DFT results

Compound; Theory; Remark; Result
yttrium dodecaboride (100) grown on cubic carbon(110), coincidence cell 2; r2SCAN+rVV10; this method failed a lab check: work of separation; work of separation W_sep 4.77 J m⁻²
R-3c Al2O3(01-12) on Pnnm FeSe2(010); r2SCAN+rVV10; -; "work of separation W_sep 0.841 J m⁻²; shortest interatomic distance across the interface 2.52 Å; interface dipole potential step ΔV -0.110 eV"
cubic zinc sulfide (110) grown on tin dioxide (110), coincidence cell 2; r2SCAN+rVV10; -; "work of separation W_sep 0.760 J m⁻²; shortest interatomic distance across the interface 1.67 Å; interface dipole potential step ΔV -0.995 eV"
6H silicon carbide (0001)B grown on scandium chloride (0001); r2SCAN+rVV10; -; "work of separation W_sep 0.285 J m⁻²; shortest interatomic distance across the interface 2.56 Å; interface dipole potential step ΔV 0.432 eV"
P4/mbm Ta3B2(111) on Pm-3m BaSnO3(110); r2SCAN+rVV10; this method failed a lab check: work of separation; work of separation W_sep 3.74 J m⁻²
titanium nitride (100) grown on potassium oxide (111); r2SCAN+rVV10; this method failed a lab check: work of separation; work of separation W_sep 0.324 J m⁻²
Fm-3m ThN(110) on P63mc GaN(11-20), fit 3; r2SCAN+rVV10; this method failed a lab check: work of separation; work of separation W_sep 2.01 J m⁻²
cubic niobium nitride (100) grown on hexagonal cobalt(0001); r2SCAN+rVV10; -; "work of separation W_sep 2.64 J m⁻²; shortest interatomic distance across the interface 2.49 Å; work function of NbN minus that of Co -1.92 eV"
Fm-3m LiF(100) on Pm-3m SrTiO3(100); r2SCAN+rVV10; -; "work of separation W_sep 1.30 J m⁻²; shortest interatomic distance across the interface 2.11 Å; interface dipole potential step ΔV -0.618 eV"
lithium bromide (110) grown on KPrO₂(10-14); r2SCAN+rVV10; -; "work of separation W_sep 0.499 J m⁻²; shortest interatomic distance across the interface 1.84 Å; interface dipole potential step ΔV 1.26 eV"
Ni(001) on HfO2(101) (tetragonal zirconia structure); r2SCAN+rVV10; this method failed a lab check: a work of adhesion's change between two substrates; "work of separation W_sep 1.66 J m⁻²; Wad (capped at 2γ_metal) 1.66 J m⁻²; contact angle 115 degrees"
LiPd(10-11) grown on beryllium sulfide (110); r2SCAN+rVV10; this method failed a lab check: work of separation; work of separation W_sep 1.32 J m⁻²